Simulation summary

crystal & space group & method & near-Fermi-level density of states (DOS, window half-width ≈ 0.4 eV) [states/eV per atom] \\
\hline
Ca$_4$AuAg$_2$In intermetallic & R-3m & hybrid DFT (HSE06) & 0.462 \\